DFT results

LDA predicts that trigonal Pb3Ge2Si (space group P3m1) (1.5 GPa) has a calculated bandgap of 0.00 eV.
PBE0@PBE gives orthorhombic ordered Ga0.25Al0.25In0.5N (space group Pmm2) a calculated bandgap of 1.94 eV.